{"formula": "hydroxylated m-ZrO2(-111) slab with 4.5 bridge-bonded OH per nm² of surface", "case": "surface Zr atom (bonded to 6 O, and to Cl of the adsorbate; 1.5 Å below the adsorbate-free surface's top heavy atom; one of 2 alike) beside intact adsorbed TiCl4, surface concentration Γ = 0.75 nm⁻²", "xc": "r2SCAN+rVV10", "remark": "a bond of the surface opens", "minimum Zr–O bond length [Å]": 2.03, "longest Zr-O bond distance [Å]": 2.29, "Zr–Cl bond length to the adsorbate [Å]": 2.90}
{"formula": "pristine (110) facet of rutile-type TiO2", "case": "N atom (in H3N2; bonded to 2 H and N, and to Ti of the surface) of the adsorbed product of the step N2H4 → NHNH2* + H* (N2H4 dissociates at a bond to H), surface concentration Γ = 0.87 nm⁻²", "xc": "r2SCAN on r2SCAN+rVV10 geometries", "remark": "the product may have lower forms", "ground-state QTAIM charge of N [e]": -0.88, "Bader charge on core-ionised N, counting the hole's positive charge [e]": -1.01, "Bader electrons gained by the adsorbate upon core-hole creation (overestimates the charge transfer)": 0.34}
{"formula": "the aqueous cleavage of the Si-N bond of Si(NH2)3-NH2 (a cluster model of silicon nitride) by F⁻", "case": "no further explicit waters, etchant at 1 mol/L, associative path", "xc": "B3LYP-D4/C-PCM", "remark": "this method missed its lab check; with so few waters the barrier may be far off; ωB97M-V's Si-N barriers are far below those from measured etch rates", "increase in Gibbs energy at 25 °C across the pair of points setting the barrier in ωB97M-V [kJ/mol]": 129.2}
{"formula": "amorphous 10:1:1 indium-gallium-zinc oxide", "case": "Zn atom (bonded to 4 O at 1.93 to 2.19 Å), pristine, quenched model 7", "xc": "r2SCAN with semicore states", "remark": "such values missed their lab check; a learned potential made the glass", "⁶⁷Zn C_Q [MHz]": 27.2}